Simulation summary

At the PBE level, TiMoWSnS8 (P-1, No. 2) (remark: doubtful: the cell and its end members may not have kept one structure) shows an energy of mixing from TiMo2SnS8 and TiW2SnS8 in the C2/m structure of -1.754 meV/atom.